| Formula | System | Theory | Remark | Result |
|---|---|---|---|---|
| clean C54-TiSi2(001) | Cl atom (in Cl3W; bonded to W, and to Ti of the surface; one of 2 alike) of reacted WCl6 (split into Cl3W (on Si and Ti) and 3 × Cl (on Ti)), adsorbed at an areal density of 0.64/nm² | r2SCAN ΔSCF on r2SCAN+rVV10 geometries | not checked against measurements; the thin slab distorts; the surface is metastable, as it has a lower form; other products may be lower | ΔBE(Cl 2p3/2) vs. Cl bonded to W in WCl6(g) (adsorbate-free surface work function Φ added) -2.85 eV; Cl 2p3/2 BE shift, initial-state part (adsorbate-free surface WF added, reference: Cl bonded to W in gas-phase WCl6) -0.90 eV; electronic relaxation part of the work-function-corrected chlorine 2p3/2 XPS shift vs. Cl attached to W in WCl6 vapour (Φ of the adsorbate-free surface added) -1.95 eV |
| Ir(111)-(2×2) with 0.25 ML of O in fcc sites | Cl atom (bonded to Ir of the surface) of reacted WOCl4 (split into Cl3OW (on Ir and O) and Cl (on Ir)), adsorbed at an areal density of 0.98/nm² | PBEsol ΔSCF on r2SCAN+rVV10 geometries | not checked against measurements; other products may be lower | ΔBE(Cl 2p3/2) vs. Cl bonded to W in WOCl4(g) (adsorbate-free surface work function Φ added) -3.24 eV |
| clean Ta(110) surface | Cl atom (in ClW; bonded to W) of reacted WCl5 (split into ClW (on Ta) and 4 × Cl (on Ta)), adsorbed at an areal density of 0.81/nm² | PBEsol ΔSCF on r2SCAN+rVV10 geometries | not checked against measurements; other products may be lower | ΔBE(Cl 2p3/2) vs. Cl bonded to H in HCl(g) (adsorbate-free surface work function Φ added) -4.22 eV |
| hydrogen-passivated Si(111) surface with one H per outermost Si atom | Cl atom (bonded to Si of the surface) of reacted SOCl2 (split into ClOS (on Si) and Cl (on Si)), adsorbed at an areal density of 0.87/nm² | r2SCAN ΔSCF on r2SCAN+rVV10 geometries | not checked against measurements; other products may be lower | ΔBE(Cl 2p3/2) vs. Cl bonded to S in SOCl2(g) -2.40 eV; initial-state contribution to the Cl 2p3/2 core-level shift relative to Cl bonded to S in gas-phase SOCl2 -0.79 eV; final-state contribution to the Cl 2p3/2 core-level shift relative to Cl bonded to S in gas-phase SOCl2 -1.61 eV |
| clean NiAl(110) | Cl atom (bonded to Nb, and to Al of the surface; one of 4 alike) of intact adsorbed NbCl5, adsorbed at an areal density of 1.08/nm² | r2SCAN ΔSCF on r2SCAN+rVV10 geometries | not checked against measurements | ΔEB(Cl 2p3/2) + Φ(adsorbate-free surface), relative to the average over 5 Cl bonded to Nb in gaseous NbCl5 -2.54 eV; initial-state part of the Cl 2p3/2 shift (relative to Cl bonded to Nb in gaseous NbCl5, a mean over 5 such atoms, after adding the adsorbate-free surface's work function) -0.40 eV; final-state (screening) part of the Cl 2p3/2 shift (relative to Cl bonded to Nb in gaseous NbCl5, a mean over 5 such atoms, after adding the adsorbate-free surface's work function) -2.14 eV |
| clean Rh(111) surface | Cl atom (bonded to Ta) of intact adsorbed TaCl5, adsorbed at an areal density of 1.01/nm² | r2SCAN ΔSCF on r2SCAN+rVV10 geometries | not checked against measurements; a charge-transfer final state, so the main line may lie higher | ΔEB(Cl 2p3/2) + Φ(adsorbate-free surface), relative to the average over 5 Cl bonded to Ta in gaseous TaCl5 -3.09 eV; final-state (screening) part of the Cl 2p3/2 shift (relative to Cl bonded to Ta in gaseous TaCl5, a mean over 5 such atoms, after adding the adsorbate-free surface's work function) -1.94 eV |
| bare θ-TaN(0001), ending in Ta | Cl atom (in Cl2Mo; bonded to Mo) of reacted MoCl5 (split into Cl2Mo (on Ta) and 3 × Cl (on Ta)), adsorbed at an areal density of 1.12/nm² | PBEsol ΔSCF on r2SCAN+rVV10 geometries | not checked against measurements; the surface is metastable, as it has a lower form; other products may be lower | ΔBE(Cl 2p3/2) vs. Cl bonded to H in HCl(g) (adsorbate-free surface work function Φ added) -4.23 eV |
| beta-Si3N4 (10-10) (clean surface) | Cl atom (bonded to Si, and to Si of the surface) of intact adsorbed SiMe3Cl, adsorbed at an areal density of 0.76/nm² | HSE06 ΔSCF on r2SCAN+rVV10 geometries | not checked against measurements; at best metastable, as a reacted form is lower | Cl 2p3/2 binding energy shift relative to Cl bonded to Si in gas-phase trimethylchlorosilane 1.65 eV |
| clean W(110) surface | Cl atom (in Cl3Si; bonded to Si, and to W of the surface; one of 2 alike) of the adsorbed product of the step SiCl4 → SiCl3* + Cl*, adsorbed at an areal density of 0.88/nm² | PBEsol ΔSCF on r2SCAN+rVV10 geometries | not checked against measurements; the product may have lower forms | ΔBE(Cl 2p3/2) vs. Cl bonded to Si in SiCl4(g) (adsorbate-free surface work function Φ added) -2.47 eV |
| amorphous Al2O3 with 7.2 F per nm² | Cl atom (bonded to Cl, and to Al of the surface) of intact adsorbed Cl2, coverage 0.90 per nm² | PBEsol ΔSCF on r2SCAN+rVV10 geometries | not checked against measurements; one small patch, and a learned potential made the glass; the surface is metastable, as it has a lower form; less sure, as electrons probably drifted into a level that the hole pulls down | Cl 2p3/2 core-level shift with respect to Cl bound to another Cl in gaseous Cl2 -0.22 eV |
| clean Al(111) surface | Cl atom (bonded to Ta, and to Al of the surface; Cl-Ta 2.46 Å, Cl-surface Al 2.59 Å) of intact adsorbed TaCl5, adsorbed at an areal density of 0.91/nm² | PBEsol ΔSCF on r2SCAN+rVV10 geometries | not checked against measurements | ΔEB(Cl 2p3/2) + Φ(adsorbate-free surface), relative to the average over 5 Cl bonded to Ta in gaseous TaCl5 -3.38 eV |
| clean AlN(10-10) | Cl atom (in Cl3Si; bonded to Si; Cl-Si 2.07 Å; one of 2 alike) of the adsorbed product of the step Si2Cl6 → SiCl3* + SiCl3* (SiCl3 = trichlorosilyl), adsorbed at an areal density of 1.08/nm² | r2SCAN ΔSCF on r2SCAN+rVV10 geometries | not checked against measurements; the product may have lower forms | ΔBE(Cl 2p3/2) vs. Cl bonded to Si in Si2Cl6(g) -2.19 eV; initial-state contribution to the Cl 2p3/2 core-level shift relative to Cl bonded to Si in gas-phase Si2Cl6 -0.96 eV; final-state contribution to the Cl 2p3/2 core-level shift relative to Cl bonded to Si in gas-phase Si2Cl6 -1.23 eV |